anatase polymorph of TiO2 with 1 O-site vacancy and substitution of 2 Ti by Al per 8 formula units, lowest arrangement found, (001) film at 0% biaxial strain, space group P-1, the ideal anatase cell's axes a ≤ b, single domain at 0 K and fixed strain by r2SCAN+rVV10 with PBEsol's Born charges and ε∞ (remark: this method missed its lab check; the anatase cell is partly reconstructed) → secant permittivity along the film normal between ±1 MV/cm 18.2, P_ind normal to the film (E = 1 MV/cm) 1.52 μC/cm², energy stored per unit volume at a through-thickness field of 1 MV/cm 0.76 J/cm³
Ga/Ta co-substituted rutile TiO2 (3 Ga and 3 Ta per 8 f.u., each replacing one Ti), one quasi-random cell, stress-free, space group Imm2, the ideal rutile cell's axes a ≤ b, single domain at 0 K and fixed strain by DFT (LDA) (remark: the same calculation in r2SCAN+rVV10 missed its lab check; undoped rutile TiO2 comes out much too soft) → large-signal permittivity along b over ±1 MV/cm 50.6, induced polarization ΔP along b at E = 1 MV/cm 4.39 μC/cm², energy storage density at 1 MV/cm along b 2.18 J/cm³